Task: estimate the r2SCAN result for hexagonal Nb3ScS6 (space group P6_322, no. 182).
Answer: electron density-of-states effective mass 1.8 m₀, electron effective density of states (Nc) at room temperature 6.3e+19 cm^-3, energy separation to the next conduction band 0.11 eV, hole effective mass 0.34 m₀, m*_DOS,h 0.32 m₀ and effective valence band density of states (300 K) 4.5e+18 cm^-3

Q: What does r2SCAN+rVV10 give for weissbergite (TlSbS2) (space group P-1, no. 2)?
A: The electron density-of-states effective mass is 1.7 m₀, the electron effective density of states (Nc) at room temperature is 5.4e+19 cm^-3, the energy separation to the next conduction band is 0.01 eV, the hole effective mass is 0.59 m₀, the m*_DOS,h is 0.95 m₀ and the effective valence band density of states (300 K) is 2.3e+19 cm^-3.